Calculated properties

[a mean-field microkinetic model on rev-vdW-DF2 (worse than guessing on published processes)] tungsten thermal ALD on the W(110) surface by alternating WCl₅ and Si₂H₆ pulses, doses: 10 Pa for 2 s then 100 Pa for 10 s, with 5 s purges (remark: this model missed its lab check; some by-products' volatility is assumed; by-products leave only because the model's crowding weakens their binding; self-limited growth): net GPC (W, 300 °C) = 0.40 atoms/nm², net GPC (W, 400 °C) = 4.1 atoms/nm²